DFT results

Within r²SCAN, an O atom (bonded to 3 Ga at 1.85 to 1.89 Å) (the lower in coupling of 2 such) in Ga₂O₃ with an amorphous structure (pristine structure from quench run 8) (remark: such values missed their lab check; a learned potential made the glass) is found to have a ¹⁷O quadrupole coupling constant (C_Q) of 6.26 MHz and an asymmetry parameter η of the electric field gradient tensor of 0.39.
Within r²SCAN, an O atom (bonded to 1 Ga and 2 Zn; 2.82 Å from the defect) at an O vacancy holding one H (charge -1; as H on metal; the missing O was bonded to 2 Ga and 2 Zn; nearest metals Ga at 1.7 Å, Zn at 2.1 Å, Ga at 2.3 Å, Zn at 2.4 Å and Zn at 2.8 Å) in amorphous gallium-zinc oxide (1:1 Ga:Zn) (remark: such values missed their lab check; a learned potential made the glass; it may ionize in a larger cell; metals trap two of the electrons) is found to have a ¹⁷O quadrupole coupling constant (C_Q) of 5.50 MHz and an asymmetry parameter η of the electric field gradient tensor of 0.70.
Within LAK on r2SCAN geometries, an O atom (bonded to 2 In and 1 Zn; 3.12 Å from the defect) at an O vacancy holding one H (charge +1; as H on metal; the missing O was bonded to 3 In and 1 Zn; nearest metals In at 2.2 Å, In at 2.3 Å, Zn at 2.5 Å, In at 2.6 Å and Ga at 3.3 Å) in amorphous indium gallium zinc oxide with an atomic ratio of In:Ga:Zn = 4:1:1 (remark: such values missed their lab check; a learned potential made the glass) is found to have a ¹⁷O quadrupole coupling constant (C_Q) of 4.95 MHz.
Within r²SCAN, an O atom (bonded to 2 In and 2 Zn; 2.87 Å from the defect) at an O vacancy with one H 2.7 Å away (charge -1; as H on metal; the missing O was bonded to 3 In and 1 Zn; the metals nearest to the vacant site are In at 1.5 Å, In at 2.1 Å, Zn at 2.2 Å, In at 2.4 Å and In at 3.7 Å) in amorphous indium-zinc oxide (2:1 In:Zn) (remark: such values missed their lab check; a learned potential made the glass; it may ionize in a larger cell; metals trap two of the electrons, and in HSE06 such forms are almost never as stable as charge +1; the sign means little, as η is near 1) is found to have a ¹⁷O quadrupole coupling constant (C_Q) of 2.46 MHz and an asymmetry parameter η of the electric field gradient tensor of 0.94.
An O atom (bonded to 1 In and 3 Zn; to 1 In and 4 Zn without the defect; 3.19 Å from the defect) at an O vacancy holding two H (charge 0; as two H on metals; the missing O was bonded to 1 In and 3 Zn; nearest metals In at 2.0 Å, Zn at 2.1 Å, Zn at 2.1 Å, Zn at 2.3 Å and In at 3.3 Å) in amorphous indium-zinc oxide (1:3 In:Zn) was studied in LAK on r2SCAN geometries (remark: such values missed their lab check; a learned potential made the glass), where its ¹⁷O quadrupole coupling constant (C_Q) equals 2.71 MHz.
Within HSE06 on r2SCAN geometries, an O atom (bonded to 3 Ga at 1.80 to 2.01 Å) in amorphous indium-gallium oxide (1:5 In:Ga) (pristine structure from quench run 7) (remark: such values missed their lab check; a learned potential made the glass) is found to have a ¹⁷O quadrupole coupling constant (C_Q) of 5.91 MHz.
Within LAK on r2SCAN geometries, an O atom (neighbours Ga at 1.85 Å (which has 4 O), In at 2.15 Å (5 O), In at 2.22 Å (6 O), In at 2.23 Å (5 O); 1.47 Å from the defect) at an O vacancy (charge +2; the missing O was bonded to 3 In and 1 Ga; nearest metals In at 2.0 Å, In at 2.1 Å, Ga at 2.3 Å, In at 2.5 Å and Ga at 3.3 Å) in amorphous indium-gallium oxide (1:1 In:Ga) (remark: such values missed their lab check; a learned potential made the glass) is found to have a ¹⁷O quadrupole coupling constant (C_Q) of 1.48 MHz and an asymmetry parameter η of the electric field gradient tensor of 0.43.
Within r²SCAN, an O atom (bonded to 1 Ga and 2 Zn; 3.12 Å from the defect) at two interstitial H from a split H2 (charge 0; as one H on metal and a hydroxyl; the metals nearest to either H are Zn at 1.6 Å, Ga at 2.5 Å, Zn at 2.5 Å, Ga at 3.2 Å and In at 3.7 Å) in low-density a-InGaZnO₄ (ρ = 4.75 g/cm³) (remark: such values missed their lab check; a learned potential made the glass) is found to have a ¹⁷O quadrupole coupling constant (C_Q) of 3.81 MHz and an asymmetry parameter η of the electric field gradient tensor of 0.78.
Within r²SCAN, an O atom (bonded to 3 Ga; 2.85 Å from the defect) at an O vacancy (charge 0; the missing O was bonded to 1 In and 2 Ga; nearest metals Ga at 1.3 Å, In at 1.9 Å, Ga at 2.0 Å, Zn at 3.3 Å and Ga at 3.4 Å) in amorphous indium gallium zinc oxide with an atomic ratio of In:Ga:Zn = 1:4:1 (remark: such values missed their lab check; a learned potential made the glass) is found to have a ¹⁷O quadrupole coupling constant (C_Q) of 5.80 MHz and an asymmetry parameter η of the electric field gradient tensor of 0.35.
An O atom (bonded to 2 In and 1 Ga; 3.63 Å from the defect) at interstitial H (charge -1; as H on metal; nearest metals Ga at 1.6 Å, In at 1.9 Å, Ga at 2.9 Å, Ga at 3.3 Å and In at 3.6 Å) in amorphous indium-gallium oxide (1:2 In:Ga) was studied in r²SCAN (remark: such values missed their lab check; a learned potential made the glass; usually not the lowest form at this charge), where its ¹⁷O quadrupole coupling constant (C_Q) equals 5.20 MHz and its asymmetry parameter η of the electric field gradient tensor equals 0.11.
An O atom (bonded to 4 In at 2.13 to 2.31 Å) in amorphous indium-zinc oxide (5:1 In:Zn) (pristine structure from quench run 5) was studied in r²SCAN (remark: such values missed their lab check; a learned potential made the glass), where its ¹⁷O quadrupole coupling constant (C_Q) equals 3.52 MHz and its asymmetry parameter η of the electric field gradient tensor equals 0.16.
An O atom (bonded to 2 In and 2 Zn at 1.89 to 2.21 Å) in amorphous indium gallium zinc oxide with an atomic ratio of In:Ga:Zn = 3:1:1 (pristine structure from quench run 6) was studied in r²SCAN (remark: such values missed their lab check; a learned potential made the glass), where its ¹⁷O quadrupole coupling constant (C_Q) equals 1.60 MHz and its asymmetry parameter η of the electric field gradient tensor equals 0.77.
An O atom (bonded to 4 Zn; 3.87 Å from the defect) at interstitial H (charge +1; as a hydroxyl; nearest metals Zn at 2.3 Å, Zn at 2.3 Å, Zn at 2.4 Å, Zn at 2.6 Å and Zn at 2.9 Å) in amorphous Ga-Zn oxide (Ga:Zn = 1:5) was studied in r²SCAN (remark: such values missed their lab check; a learned potential made the glass), where its ¹⁷O quadrupole coupling constant (C_Q) equals -1.82 MHz and its asymmetry parameter η of the electric field gradient tensor equals 0.75.
Within HSE06 on r2SCAN geometries, an O atom (bonded to 1 In, 1 Ga and 1 Zn; 2.89 Å from the defect) at an O vacancy holding two H (charge 0; as two H on metals; the missing O was bonded to 1 In and 2 Ga; nearest metals In at 1.9 Å, Ga at 2.0 Å, Ga at 2.5 Å, Ga at 3.2 Å and Ga at 3.6 Å) in amorphous indium gallium zinc oxide with an atomic ratio of In:Ga:Zn = 2:3:1 (remark: such values missed their lab check; a learned potential made the glass; includes a lasting rearrangement of the glass) is found to have a ¹⁷O quadrupole coupling constant (C_Q) of 5.38 MHz.
An O atom (bonded to 2 In and 2 Zn; 3.65 Å from the defect) at an O vacancy with one H 3.8 Å away (charge -1; as H on metal; the missing O was bonded to 1 Ga and 2 Zn; the metals nearest to the vacant site are In at 1.6 Å, In at 1.8 Å, Zn at 1.9 Å, Zn at 3.5 Å and In at 3.6 Å) in amorphous indium gallium zinc oxide with an atomic ratio of In:Ga:Zn = 5:1:3 was studied in r²SCAN (remark: such values missed their lab check; a learned potential made the glass; it may ionize in a larger cell; metals trap two of the electrons, and in HSE06 such forms are almost never as stable as charge +1), where its ¹⁷O quadrupole coupling constant (C_Q) equals 0.83 MHz and its asymmetry parameter η of the electric field gradient tensor equals 0.58.
An O atom (bonded to 1 In and 3 Zn at 1.93 to 2.21 Å) in amorphous In-Ga-Zn oxide (In:Ga:Zn = 2:1:3) (defect-free, quenched sample 6) was studied in r²SCAN (remark: such values missed their lab check; a learned potential made the glass), where its ¹⁷O quadrupole coupling constant (C_Q) equals 3.86 MHz and its asymmetry parameter η of the electric field gradient tensor equals 0.64.
Within r²SCAN, an O atom (bonded to 4 In; 3.22 Å from the defect) at interstitial H (charge +1; as a hydroxyl; nearest metals Ga at 2.4 Å, In at 2.6 Å, In at 2.7 Å, In at 2.8 Å and In at 3.1 Å) in amorphous indium-gallium oxide (3:1 In:Ga) (remark: such values missed their lab check; a learned potential made the glass; the sign means little, as η is near 1) is found to have a ¹⁷O quadrupole coupling constant (C_Q) of -2.16 MHz and an asymmetry parameter η of the electric field gradient tensor of 0.91.
An O atom (of a hydroxyl; neighbours Zn at 2.07 Å (which has 4 O), Zn at 2.07 Å (4 O), Zn at 2.07 Å (4 O); H at 0.987 Å; 0.99 Å from the defect) at interstitial H (charge +1; as a hydroxyl; nearest metals Zn at 2.3 Å, Zn at 2.3 Å, Zn at 2.6 Å, Zn at 2.9 Å and In at 3.0 Å) in amorphous indium-zinc oxide (1:1 In:Zn) was studied in LAK on r2SCAN geometries (remark: such values missed their lab check; a learned potential made the glass; the sign means little, as η is near 1), where its ¹⁷O quadrupole coupling constant (C_Q) equals -5.39 MHz and its asymmetry parameter η of the electric field gradient tensor equals 0.93.
Within LAK on r2SCAN geometries, an O atom (bonded to 1 In, 1 Ga and 1 Zn; 3.72 Å from the defect) at an O vacancy with one H 3.4 Å away (charge -1; as H on metal; the missing O was bonded to 1 Ga and 2 Zn; the metals nearest to the vacant site are Zn at 1.6 Å, Zn at 1.7 Å, Zn at 2.1 Å, Zn at 2.2 Å and Zn at 3.3 Å) in amorphous indium gallium zinc oxide with an atomic ratio of In:Ga:Zn = 1:1:4 (remark: such values missed their lab check; a learned potential made the glass; it may ionize in a larger cell; metals trap two of the electrons, and in HSE06 such forms are almost never as stable as charge +1; includes a lasting rearrangement of the glass) is found to have a ¹⁷O quadrupole coupling constant (C_Q) of 4.49 MHz.
An O atom (bonded to 3 In and 1 Ga; 2.52 Å from the defect) at interstitial H (charge -1; as H on metal; nearest metals Ga at 1.7 Å, In at 2.1 Å, In at 2.1 Å, In at 2.9 Å and Ga at 3.2 Å) in amorphous In-Ga-Zn oxide (In:Ga:Zn = 3:2:1) was studied in r²SCAN (remark: such values missed their lab check; a learned potential made the glass; usually not the lowest form at this charge), where its ¹⁷O quadrupole coupling constant (C_Q) equals 2.31 MHz and its asymmetry parameter η of the electric field gradient tensor equals 0.24.
Within r²SCAN, an O atom (bonded to 4 In at 2.06 to 2.38 Å) in amorphous In-Ga-Zn oxide (In:Ga:Zn = 10:1:1) (defect-free, quenched sample 6) (remark: such values missed their lab check; a learned potential made the glass) is found to have a ¹⁷O quadrupole coupling constant (C_Q) of 3.20 MHz and an asymmetry parameter η of the electric field gradient tensor of 0.88.
An O atom (bonded to 2 In and 2 Zn; 3.48 Å from the defect) at two interstitial H from a split H2 (charge 0; as one H on metal and a hydroxyl; the metals nearest to either H are Zn at 1.6 Å, Zn at 2.4 Å, Zn at 2.4 Å, Zn at 2.5 Å and In at 2.6 Å) in amorphous In-Zn oxide (In:Zn = 1:2) was studied in HSE06 on r2SCAN geometries (remark: such values missed their lab check; a learned potential made the glass), where its ¹⁷O quadrupole coupling constant (C_Q) equals 2.91 MHz.
An O atom (bonded to 3 Ga at 1.81 to 2.14 Å) in amorphous Ga-Zn oxide (Ga:Zn = 5:1) (defect-free, quenched sample 7) was studied in r²SCAN (remark: such values missed their lab check; a learned potential made the glass), where its ¹⁷O quadrupole coupling constant (C_Q) equals 3.54 MHz and its asymmetry parameter η of the electric field gradient tensor equals 0.66.
An O atom (bonded to 3 In at 2.07 to 2.12 Å) in amorphous indium gallium zinc oxide with an atomic ratio of In:Ga:Zn = 1:2:1 (pristine structure from quench run 6) was studied in HSE06 on r2SCAN geometries (remark: such values missed their lab check; a learned potential made the glass), where its ¹⁷O quadrupole coupling constant (C_Q) equals 5.18 MHz.